First-principles data

electron-impact ion-pair formation of Cu⁺ and O⁻ from gas-phase CuO by CCSD(T)//ωB97X-D3(BJ) (remark: not checked against measurements) → thermochemical threshold energy at 0 K 9.18 eV
the gas-phase dissociative electron attachment e⁻ + AlH2(hmds) → AlH(hmds)⁻ + H, hmds: bis(trimethylsilyl)amido by ωB97M-V//ωB97X-D3(BJ) (remark: not checked against measurements) → thermochemical threshold energy at 0 K 2.26 eV
dissociation of an isolated MoCl(CO) molecule into Mo(CO) and Cl⁻ upon capture of a free electron by B2GP-PLYP-D3(BJ)//ωB97X-D3(BJ) (remark: not checked against measurements) → thermochemical threshold energy at 0 K 1.37 eV
electron-impact fragmentation of SiCl(OH)₃ gas into the positive ion SiCl(OH)₂⁺ and the negative ion OH⁻ by B2GP-PLYP-D3(BJ)//ωB97X-D3(BJ) (remark: not checked against measurements) → thermochemical threshold energy at 0 K 11.08 eV
the gas-phase dissociative ionization e⁻ + MoSCl → MoCl⁺ + S + 2 e⁻ by PBE0-D3(BJ)//ωB97X-D3(BJ) (remark: not checked against measurements) → thermochemical threshold energy at 0 K 12.45 eV
reaction WOBr₂(g) + e⁻ → WBr₂⁺(g) + O⁻(g) + e⁻ by r²SCAN-D4//ωB97X-D3(BJ) (remark: not checked against measurements; a ground state's spin is unsure) → thermochemical threshold energy at 0 K 14.09 eV
gas-phase dissociative ionization e⁻ + MgCl(OMe) → MgCl + OCH3⁺ (rearranged) + 2 e⁻ by CCSD(T)//ωB97X-D3(BJ) (remark: not checked against measurements) → thermochemical threshold energy at 0 K 11.30 eV
reaction MoCl₄(NH₂)(g) + e⁻ → MoCl₃(NH₂)⁺(g) + Cl⁻(g) + e⁻ by PBE0-D3(BJ)//ωB97X-D3(BJ) (remark: not checked against measurements) → thermochemical threshold energy at 0 K 6.95 eV
SeOF₂ + F⁺ + 2e⁻ channel in the electron ionization of gas-phase SeOF₃ by B2GP-PLYP-D3(BJ)//ωB97X-D3(BJ) (remark: not checked against measurements) → thermochemical threshold energy at 0 K 18.10 eV
gas-phase ion-pair formation e⁻ + MeCpH → C5H5⁺ (SMILES [C]1=CC=CC1) + CH3⁻ + e⁻, parent molecule: 1-methylcyclopentadiene by CCSD(T)//ωB97X-D3(BJ) (remark: not checked against measurements; a ground state's spin is unsure) → thermochemical threshold energy at 0 K 12.82 eV
I-loss channel forming SiHF⁻ in DEA to gaseous SiHFI by CCSD(T)//ωB97X-D3(BJ) (remark: not checked against measurements) → thermochemical threshold energy at 0 K 1.11 eV
gas-phase dissociative electron attachment e⁻ + Hf(NMe2)2(OH) → Hf(NMe2)2⁻ + OH by ωB97M-V//ωB97X-D3(BJ) (remark: not checked against measurements) → thermochemical threshold energy at 0 K 5.45 eV
NBr₂ + Cl⁺ + 2e⁻ channel in the electron ionization of gas-phase NClBr₂ by PBE0-D3(BJ)//ωB97X-D3(BJ) (remark: not checked against measurements) → thermochemical threshold energy at 0 K 14.49 eV
the gas-phase dissociative electron attachment e⁻ + nOctSH → CH3CH2CH2CH2CH2CH2CH2CH2S + H⁻, parent molecule: 1-octanethiol by ωB97M-V//ωB97X-D3(BJ) (remark: not checked against measurements) → thermochemical threshold energy at 0 K 2.90 eV
gas-phase dissociative electron attachment e⁻ + AlMe2(SiH3) → AlMe2 + SiH3⁻ by r²SCAN-D4//ωB97X-D3(BJ) (remark: not checked against measurements) → thermochemical threshold energy at 0 K 1.53 eV
gas-phase ion-pair formation e⁻ + AlMe(NEtMe) → AlMe⁺ + NEtMe⁻ + e⁻ by r²SCAN-D4//ωB97X-D3(BJ) (remark: not checked against measurements) → thermochemical threshold energy at 0 K 9.51 eV